Calculated properties

r²SCAN gives antipolar orthorhombic (Pbca) Hf0.5Zr0.5O2 doped with 12.5 cat.% Te (stress-free, Hf14Zr14Te4O64 SQS supercell, one configuration) (remark: not checked against measurements) a smallest pseudocubic lattice constant of 5.074 Å, a bpc (apc ≤ bpc ≤ cpc) of 5.114 Å and a length of the longest pseudocubic cell edge of 5.289 Å. PBEsol ΔSCF on r2SCAN+rVV10 geometries gives a Cl atom (bonded to Si; accepting an H bond from N) of intact adsorbed SiHCl3 on Si(100)-2×1 surface saturated with H–Si–Si–NH2 dimers, all oriented the same way within a row (adsorbate coverage of 0.85 per nm²) (remark: its lab check passed, but had no case like this) an EB(Cl 2p3/2) (adsorbate-free surface E_vac = 0, calibrated to one experimental line) of 202.86 eV. scalar-relativistic r2SCAN predicts that an isolated Mn⁰–Zr⁰ atom pair (lowest-energy electronic solution found, classical scattering integral over the repulsive part of the pair potential, energy as ECM) (remark: not checked against measurements) has a momentum-transport cross section for collisions at 100 eV of 3.53 Å², a momentum-transport cross section for collisions at 300 eV of 2.32 Å², a momentum-transport cross section for collisions at 1000 eV of 1.34 Å² and a momentum-transport cross section for collisions at 3000 eV of 0.686 Å². r²SCAN gives the In-Rh pair (In on Ag's site and Rh on Ag's site) in Ag (space group Fm-3m) (108-site supercell, 4.13 Å apart, on lattice sites 4.11 Å apart, sharing 4 host neighbours) a change in relaxation volume upon pair formation of 0.5 Å^3, a max. displacement of a matrix atom of 0.04 Å, a QTAIM atomic charge q(In) of 0.48 e, a d_min(In-Ag) of 2.92 Å, an offset Δr(In) from the lattice site of 0.01 Å and a QTAIM atomic charge q(Rh) of -0.24 e. r²SCAN predicts that the Σ51 (772)[1-10] symmetric tilt grain boundary in bcc Mo (remark: not checked against measurements) has a separation work of 4.40 J/m2. r2SCAN on r2SCAN+rVV10 geometries gives a vacant O site at the 180° domain wall lying in the (010) plane of the polar o-phase (Pca2₁) of HfO2 (Pbca-like wall, tetragonal mode reversed, polar layers in registry, charge state 0, defect at (0.25, 0.75, 0.25) in the nonpolar parent cell, 3-fold coordinated O site, one defect per 53 Å² of wall, wall motion with O passing through the cation plane) (remark: not checked against measurements) a domain-wall step barrier through the defect, easier direction of 0.763 eV, an Eb (wall step through the defect, harder direction) of 0.821 eV, an overall DW propagation barrier across the defect site (easier direction) of 0.903 eV, an Ea for domain-wall motion past the defect (overall, hard direction) of 0.916 eV and an energy barrier for moving the defect-free domain wall over the same wall area of 0.856 eV. PBEsol on rescaled r2SCAN geometries gives a free-standing [001] nanowire (d = 0.63 nm) of MoSi2 (space group I4/mmm, no. 139) (18 atoms per unit cell, composition Mo6Si12) a density of states at the Fermi level of 0.883 states/(eV atom). optB88-vdW//r2SCAN+rVV10 gives the reaction WOCl4 → WOCl* + Cl* + Cl* + Cl* (in which further bonds part too) on bare tungsten(110) (1.13 nm² surface unit cell) (remark: not checked against measurements; other bonds change too) a reaction energy from the separated reactants to the adsorbed products, with the surface annealed of -6.51 eV. TASK gives interstitial H near the a-Hf0.5Zr0.5O2/a-SiO2 interface (0.1 Å deep in the amorphous Hf0.5Zr0.5O2 measured from interface #1, number of bonds: 1 to O for charge +1 e, 1 to Hf for charge -1 e) (remark: one site in one model; includes a wider rearrangement of the stack; not converged with the cell's size; its depth differs with its charge; the same calculation in HSE06 missed its lab check) an effective correlation energy U (negative for negative-U behavior), charge state 0 of -3.50 eV. r2SCAN+rVV10 gives a rutile-type TiO2(110) slab with 5.2 HBr per nm² adsorbed on its originally bare surface (surface unit cell of 1.15 nm²) (remark: from a provisional projection; sensitive to the slab's thickness) a mean ICOHP per Br–Ti bond, added Br with 1 Ti neighbours of -2.43 eV and a mean BO(Br–Ti) by ICOBI, added Br bonded to 1 Ti of 0.49. r2SCAN+rVV10 gives AsH3 adsorbed on the fluorinated α-Al2O3(0001) surface with a bridging F density of 15.3 nm⁻² (intact molecule, surface coverage 0.73 nm^-2) an E_def(surface) of 0.00 eV, a ΔE_def of the adsorbate of 0.00 eV, an E_int between the deformed adsorbate and surface of -0.16 eV, an Ec^nl contribution to E_ads of -0.12 eV, an adsorption ΔZPE of 0.02 eV and a highest harmonic vibrational frequency of the adsorbate of 2209 cm^-1. r2SCAN on r2SCAN+rVV10 geometries gives a C atom (in C2F3O2; bonded to 2 O and C) of reacted CF3COOH (split into C2F3O2 (on Si) and H (on O)) on dried non-crystalline SiO2 with strained, surface-exposed Si and free OH at an areal density of 1.4 nm⁻² (adsorbate coverage of 0.69 per nm²) (remark: one small patch, and a learned potential made the glass; the surface is metastable, as it has a lower form; other products may be lower; less sure, as electrons probably drifted into a level that the hole pulls down) a final-state partial charge on C from Bader analysis, including the charge of the core hole of 0.60 e and a core-hole-induced increase in the adsorbate's Bader electron count (overestimates CT) of 0.14. PBEsol on HSE06 geometries gives the model's only Si atom bonded to three O and one H in the amorphous SiO2 in a stack of SiO2 on Si(001) (model 3) (remark: atoms' shifts narrowly missed their lab check; one small model of the interface; the frozen core made Si's shifts 12% too large in test molecules; includes this model's interface dipole) an initial-state Si 2p binding-energy shift (relative to the mean line inside the Si) of 1.11 eV. PBEsol ΔSCF on r2SCAN+rVV10 geometries gives an As atom (bonded to 3 H, and to Ni of the surface) of intact adsorbed AsH3 on clean NiSi(010) slab (Miller indices referred to the Pnma cell with b shortest) (adsorbate coverage of 0.89 per nm²) (remark: not checked against measurements; the thin slab distorts; the surface is metastable, as it has a lower form; at best metastable, as a reacted form is lower) a XPS chemical shift of As 3d5/2 vs. As bonded to 3 H in AsH3(g) (adsorbate-free surface work function added) of -1.61 eV. r2SCAN+rVV10 predicts that the reaction Al-O + H2O → Al-OH + H-O of one molecule with one Al-O bond in amorphous MgAl2O4 network (attack on Al with 5 O ligands, at one bond of length 1.84 Å selected for a low TS, leaving O attached to 2 Al and 1 Mg at 94° and 141° relative to the bond) (remark: a learned potential made the glass; other bonds change too; leaves out any barrier to the bond's final parting) has a transition-state ΔZPE with respect to the free molecule and the bare glass of 0.02 eV. r2SCAN-D4//ωB97X-D3(BJ) predicts that gaseous Ti(NEt2)2 (name: bis(diethylamido)titanium) (remark: not checked against measurements) has a VIE of 5.67 eV, an AIE (cation rearranges) of 5.17 eV, an E(neutral) − E(anion) with both at the neutral equilibrium geometry of 0.11 eV, an adiabatic electron affinity of 0.16 eV and a first VDE of the corresponding monoanion of 0.21 eV. r²SCAN predicts that an interstitial O2 molecule in amorphous In-Ga oxide (In:Ga = 2:1) (at a site beside a void where it rests at charge 0 as a triplet O2 molecule, with O bonded to no metal, and O bonded to no metal, Fermi level at the conduction band minimum, against O2 gas) (remark: a learned potential made the glass; not checked against measurements, and a related check on crystals missed; without dispersion; one site in one model; in a larger cell the conduction band may take its electrons) has a charged-state formation energy (q = -2) of 0.74 eV. ωB97M-V/SMD//B3LYP-D4 with no outer waters and a literature proton hydration energy predicts that the formation of neutral [Cu(HPO4)(H2O)4] plus H2O and H⁺ from the [Cu(H2PO4)(H2O)5]⁺ cation in water (ligand, in any protonation state: phosphate) (remark: this method missed its lab check; the method's mean absolute error on like measurements is 4.1 log units) has a −log₁₀ Ka (T = 25 °C) of 1.4 and a ΔG° of reaction at 25 °C of 8.1 kJ/mol. HSE06 gives an oxygen vacancy paired with an aluminum atom occupying a silicon lattice site (VO–AlSi) in Si2N2O (space group Cmc2_1, no. 36) (charge 0, spin 1/2, about C1 symmetry, nucleus: Si with 3 N at 1.71 Å, with the most spin) (remark: this charge is never the stable one; the isotropic part lacks core polarization) a ²⁹Si isotropic hyperfine coupling constant of -356 MHz and an anisotropic part b of the silicon-29 hyperfine interaction (where A∥ = a + 2b) of -37.2 MHz. PBEsol gives a SrTiO3–BaTiO3 perovskite superlattice with (001) orientation (1 and 1 cation planes in turn, stress-free, space group Cm, pseudocubic axes a ≤ b) (remark: not checked against measurements) an a-axis length of 3.943 Å, a unit cell parameter b of 3.943 Å, a unit cell parameter c of 3.936 Å, a V per formula unit of 61.20 Å^3, a mean angle subtended at a shared anion by adjacent octahedral cations of 173.8 degrees and a largest deviation of α, β or γ from 90° of 0.1 degrees. BEEF-vdW on rev-vdW-DF2 geometries gives an ordered monolayer of the phosphonic acid C18H39O3P (R-PO(OH)2 → RPO3H* + H*, R = octadecyl, H* on a surface anion) on clean monoclinic ZrO2(-111) (4.51 molecules/nm², 2 per cell) (remark: not checked against measurements; a proton has passed between the heads, so the equation gives their average form) an energy of reaction per attached molecule starting from the unfunctionalised substrate and the gas (negative if downhill) of -2.81 eV. r²SCAN predicts that vacancy-compensated Sc-doped Pca2₁ Hf0.5Zr0.5O2, Sc on 6.25% of cation sites and vacancies on 1.56% of O sites (film orientation (111), biaxial strain 0%, one Hf15Zr15Sc2O63 SQS, switching path: uniform, via tetragonal) (remark: the same calculation in r2SCAN+rVV10 missed its lab check; real films switch at far lower fields) has an intrinsic Ec from the steepest slope of the path (forward) of 11.8 MV/cm and a backward-switching intrinsic Ec, from the steepest gradient of the energy–polarization path of 11.0 MV/cm. HSE06 ΔSCF on r2SCAN geometries predicts that an O atom (neighbours Ga at 1.94 Å (which has 4 O), Ga at 1.98 Å (3 O), In at 2.23 Å (6 O), In at 2.41 Å (5 O); 1.71 Å from the defect) at an O vacancy (charge 0; the missing O was bonded to 1 In and 2 Ga; nearest metals Ga at 1.4 Å, In at 1.9 Å, Ga at 2.0 Å, In at 3.5 Å and In at 3.6 Å) in amorphous In-Ga-Zn oxide (In:Ga:Zn = 4:1:1) (remark: not checked against measurements; a learned potential made the glass) has an O 1s core-level shift (CLS) from the mean O binding energy in the pristine film of 0.83 eV. LC-ωPBE-D3(BJ)/SMD//B3LYP-D4 gives the oxidation of a model Si(100) site by H2O2 in water (Si-Si bond of SiHF-Si, edge of a Si10 cage with H caps) (multistep oxidation in 1 M etchant with 3 extra explicit solvent waters) (remark: this method missed its lab check) a ΔG‡(25 °C, largest rise from reactants or any earlier minimum) of 108.4 kJ/mol and a log₁₀(k_TST/s⁻¹) per bond (25 °C, [etchant] = 1 M) of -6.2.